Task: estimate the PET-OMAD-S (machine-learned potential) result for the hafnium aluminum carbide HfAlC2 [P4/mmm] (remark: without LO-TO splitting).
Answer: top optical phonon 687 cm⁻¹

Q: What does DFT-LDA give for intermetallic MgTaZn [P4/nmm]?
A: The density of states within about 0.2 eV of the Fermi level is 0.519 states/eV per atom.

Q: What does GGA-PBEsol give for TiPO4 [Cmcm] (remark: doubtful)?
A: The density of states within about 0.4 eV of the Fermi level is 0.323 states/eV per atom.

Task: estimate the r²SCAN result for magnesium selenide (MgSe) [R3m].
Answer: static permittivity 7